First-principles data

| Crystal | Case | Method | Remark | Change in the vacuum level from the unmodified surface, with potentials aligned deep in the slab [eV] |
|---|---|---|---|---|
| a rearranged form of amorphous HfO2 with F, after replacing 0.8 O per nm² by 2 F each | 1.20 nm² cell | HSE06//r2SCAN+rVV10 | one patch of a glass that a learned potential made | -0.28 |
| Si(100)-(2×1), with one H on each dimer atom, after replacing 5.1 H per nm² by Cl | 1.18 nm² cell | RPBE//r2SCAN+rVV10 | r2SCAN+rVV10 missed its lab check on level shifts | 0.85 |